| crystal | space group | system | theory | result |
|---|---|---|---|---|
| MgZnO2 | P-421m | neutral Mg vacancy (site 2 of 2), 32-atom cell | DD-RSH-CAM | theoretical HOMO-LUMO energy gap ΔE<sub>HL</sub> 2.843 eV; net spin magnetic moment per cell 2 Bohr magnetons; largest atomic spin magnetic moment 0.488 Bohr magnetons |
| tetragonal zinc tin antimonide | I-42d | Cd<sub>Sn</sub> defect, sublattice concentration 1/8 | rev-vdW-DF2 | theoretical HOMO-LUMO energy gap ΔE<sub>HL</sub> 0.000 eV |